Compound & Symmetry & Case & expt. & Theory & Remark & Result \\
\hline
Zr3S2TeSe3 & P1 & - & - & HSE06+D3(BJ) & - & calculated energy gap 0.87 eV \\
Ti4GeC2P & P-6m2 & neutral Ti vacancy (site 2 of 2), 32-atom cell & - & r²SCAN+SOC & - & electronic density of states near the Fermi level (within about 0.4 eV) 0.418 states/eV per atom \\
Mg2PtPd3 & Cmmm & - & - & r²SCAN+SOC & doubtful: it includes the strain energy of another functional's geometry & heat of formation -0.58 eV per atom \\
HfZr3Bi4 & Pmmn & neutral Hf-on-Zr antisite (next to 6 Bi, 2 Hf and 2 Zr), 32-atom cell, from the pure elements & - & rVV10 & doubtful: it includes the strain energy of another functional's geometry & formation energy 0.40 eV \\
K2NiF4-type distrontium ruthenate & - & As_O center (next to 1 Ru), sublattice concentration 1/20 & - & DFT-HSE06 & doubtful: the cells may be in different spin or electronic states, so their differences needn't come from the stated change & electronic density of states near the Fermi level (within about 0.4 eV) 0.404 states/eV per atom \\
Sr2ScO3F (100) & P4/nmm & 4.0 Å thick film & - & SOGGA & - & valence band maximum below the vacuum level 4.65 eV \\
Y5Ir4Ni (110) & P4/mmm & 7.1 Å thick film & - & HISS & - & WF 3.73 eV \\
Ti2Ag3 (100) & P4/nmm & 8.3 Å thick film & - & DFT-r2SCAN & - & net magnetic moment μ 0.41 Bohr magnetons per atom \\
NiAgCu2Al6 & P3m1 & - & - & DFT-HSE06 & - & electronic density of states near the Fermi level (within about 0.2 eV) 0.220 states/eV per atom \\
hexagonal lithium iodate & - & - & band gap 4.37 eV (298 K) & HSE06@PBE & - & calculated energy gap 4.64 eV \\
Na2AgSbCl6 & R3 & - & - & DFT-r2SCAN & - & unit-cell parameter a 6.930 Å; cell length c 18.60 Å \\
δ-Pd2Al3 (11-20) & - & 4.2 Å thick film & - & EAM (force field) & - & surface energy per unit area 1.04 J/m2 \\
Sc10In3Sb3 & P-62m & neutral Sb vacancy, 32-atom cell & - & AM05 & - & electronic density of states near the Fermi level (within about 0.4 eV) 0.964 states/eV per atom \\
TaWCr2 & P4/mmm & neutral v_Ta center, 32-atom host supercell, chemical potentials taken from the elemental phases & - & SevenNet-l3i5 (machine-learned potential) & - & formation energy 2.58 eV \\
TaSe2H & R3m & - & - & HSE06+D3(BJ) & - & calculated widest band gap in the vicinity of the Fermi level 2.261 eV; calculated occupied-unoccupied gap 2.261 eV \\
AgNi2AsO6 & R3 & - & - & AM05 & - & calculated occupied-unoccupied gap 0.000 eV \\
In3Ga3P2As4 & P1 & neutral As vacancy (site 3 of 4), 24-atom cell, from the pure elements & - & DFT-HSE06 & doubtful: it includes the strain energy of another functional's geometry & formation energy 2.53 eV \\
marcasite-type ruthenium dinitride (100) & - & 8.1 Å thick film & - & DFT-HSE06 & - & electronic density of states near the Fermi level (within about 0.2 eV) 0.281 states/eV per atom \\
IrCo10Ni3 & P3m1 & - & - & DFT-PBEsol & - & electronic density of states near the Fermi level (within about 0.4 eV) 1.069 states/eV per atom; spin polarization near the Fermi level -45.99 %; shear modulus (VRH average) 116.5 GPa; VRH-averaged elastic modulus E 301.9 GPa; elastic stiffness constant C11 422.9 GPa; elastic stiffness constant C12 192.0 GPa \\
KAs4O6Br & P6/mmm & neutral K_i center, 36-atom host supercell, chemical potentials taken from the elemental phases & - & r²SCAN+D3(BJ)-ATM & doubtful: it includes the strain energy of another functional's geometry & formation energy 1.12 eV \\
EuTiO3Cl & - & (100) thin film, thickness ≈ 9 Å, Se substituted for the outermost O & - & vdW-DF2 & - & net magnetic moment μ 1.00 Bohr magnetons per atom \\
ZrVTe4 & P2/m & sheet, 2 layers & - & DFT (LDA) & - & largest atomic spin magnetic moment 1.273 Bohr magnetons \\
Zr2ZnPd8Ag & I4mm & middle pair & - & DFT-PBEsol & - & electronic density of states near the Fermi level (within about 0.4 eV) 0.223 states/eV per atom \\
Cu3Sn & P63/mmc & Y_Sn center, sublattice concentration 1/6 & - & DFT-r2SCAN & - & electronic density of states near the Fermi level (within about 0.4 eV) 0.284 states/eV per atom \\
YScIr & P-62m & - & - & MACE-MPA-0 (machine-learned potential) & - & elastic stiffness constant C44 42.51 GPa; ν (Hill average) 0.365; speed of sound (longitudinal, polycrystalline) 3.977 km/s; shear sound speed (polycrystalline) 1.835 km/s; θ_D from the mean sound velocity 219.7 K \\
WRh3 & P63/mmc & Cr_W center, sublattice concentration 1/6 & - & DFT-r2SCAN & - & substitution energy 0.53 eV \\
Ba2Pt3 & Cmce & (110) surface, 7.3 Å film & - & DFT-PBEsol & - & electronic density of states near the Fermi level (within about 0.2 eV) 0.491 states/eV per atom \\
Rb2LiVS4 (010) & Fddd & 6.5 Å thick film & - & HISS & - & calculated smallest valence-to-conduction band gap at the same k-point 3.256 eV \\
Y3Te2Se (110) & I4/mmm & 11.8 Å thick film & - & HISS & doubtful: it includes the strain energy of another functional's geometry & surface energy per unit area 0.36 J/m2 \\
Sn3Ge3Si & Cm & neutral v_Sn center (site 4 of 6), 42-atom host supercell, chemical potentials taken from the elemental phases & - & PET-OMAD-S (machine-learned potential) & - & formation energy 0.98 eV \\
NbRh2Al (110) & P4/mmm & 8.1 Å thick film & - & DFT (LDA) & - & electronic density of states near the Fermi level (within about 0.2 eV) 0.833 states/eV per atom \\
Ti4AuC2Sb (11-20) & P-6m2 & 7.8 Å thick film & - & r²SCAN+SOC & - & WF 3.96 eV \\